We ran DFT-PBEsol on the Σ51 (551)[1-10] symmetric tilt grain boundary in diamond-cubic Si (remark: not checked against measurements) and found that its work of separation per unit area is 2.76 J/m². We ran DFT-r2SCAN on tantalum mononitride [P-6m2] (WC-type, equibiaxial tensile strain in the (0001) plane, relaxed along the plane normal) (remark: not checked against measurements; in r2SCAN an instability sets in before the peak) and found that its ideal biaxial tensile strength σ_id (first peak in true stress) is 69.5 GPa, its in-plane equibiaxial strain ΔL/L_0 at the stress peak is 22 % and its ideal strength normalized by the biaxial modulus is 0.083.